Calculated properties

| formula | case | theory | remark | activation barrier from the separately adsorbed reactants [eV] |
|---|---|---|---|---|
| the reaction Ir(CH2CHCH2)2* + O* → Ir(CH2CHCH2)(CH2CHCH)* + OH* on Ir(100) | - | optB88-vdW//rev-vdW-DF2 | the same calculation in rev-vdW-DF2 missed its lab check | 0.94 |
| reaction H2* + Cl* → HCl* + H* on Al-terminated D023-ZrAl3(110) | - | r2SCAN+rVV10//rev-vdW-DF2 | the same calculation in rev-vdW-DF2 missed its lab check; DFT didn't follow the whole path | 1.57 |
| cyclo[C(CHCH)CH(O)CHCHCH]_ad + O_ad → cyclo[C(CHC)CH(O)CHCHCH]_ad + OH_ad on the (100) surface of Rh | - | optB88-vdW//rev-vdW-DF2 | the same calculation in rev-vdW-DF2 missed its lab check | 0.85 |
| reaction Ru(cymene)(chd)* + O* → Ru(cyclo[C(CH(CH2)(CH3))CHCHC(CH3)CHCH])(chd)* + OH* on Ru(10-15) precovered with 5.9 O per nm² | 1.69 nm² cell, chd: 1,3-cyclohexadiene, cymene: p-cymene | optB88-vdW//rev-vdW-DF2 | the same calculation in rev-vdW-DF2 missed its lab check on clean surfaces' barriers; the layer rearranges into a higher form than its reference, and a lower one may exist; an adsorbate's ring lies on the surface, and has nearly left its metal; an adsorbed state may be short-lived; it may split as it lands; the barrier may be far too high, as the path may not begin at the reactant's lowest pose; the search may have missed a lower arrangement of the layer | 1.72 |
| reaction MoCp(CO)2(NO)* + H* → Mo(CO)2(NO)* + CpH* on Mo(321) precovered with 10.8 H per nm² | slab area 1.67 × 10⁻¹⁴ cm² per cell | r2SCAN+rVV10//rev-vdW-DF2 | the same calculation in rev-vdW-DF2 missed its lab check on clean surfaces' barriers; an adsorbed state may be short-lived; the layer rearranges into a higher form than its reference, and a lower one may exist; only an estimate, as no saddle converged; further bonds break past the saddle | 2.82 |